We ran ωB97M-V//PBE0-D3(BJ) on the gas-phase reaction InH2(CF3) → InH2 + CF3 (remark: not checked against measurements) and found that its bond dissociation enthalpy (BDE) at 298 K is 273.7 kJ mol⁻¹, its Gibbs free energy change of the reaction at 298 K and 1 bar is 231 kJ mol⁻¹, its Gibbs free energy change of the reaction at 500 K and 1 bar is 202 kJ mol⁻¹ and its Gibbs free energy change of the reaction at 700 K and 1 bar is 173 kJ mol⁻¹.
When the gas-phase reaction ZnMe(SMe) → ZnMe + SMe is calculated with r2SCAN-D4//PBE0-D3(BJ) (remark: not checked against measurements), the bond dissociation enthalpy (BDE) at 298 K is 318.9 kJ mol⁻¹.
When the gas-phase reaction MoCl5(NMe3) → MoCl5 + NMe3 is calculated with ωB97M(2)//PBE0-D3(BJ) (remark: this method missed its lab check), the bond dissociation enthalpy (BDE) at 298 K is 96.1 kJ mol⁻¹.
We ran ωB97M-V//PBE0-D3(BJ) on the gas-phase reaction Ir(allyl)(C2H4)2 → Ir(allyl)(C2H4) + C2H4 (remark: not checked against measurements) and found that its bond dissociation enthalpy (BDE) at 298 K is 154.8 kJ mol⁻¹, its Gibbs free energy change of the reaction at 298 K and 1 bar is 102 kJ mol⁻¹, its Gibbs free energy change of the reaction at 500 K and 1 bar is 67 kJ mol⁻¹ and its Gibbs free energy change of the reaction at 700 K and 1 bar is 33 kJ mol⁻¹.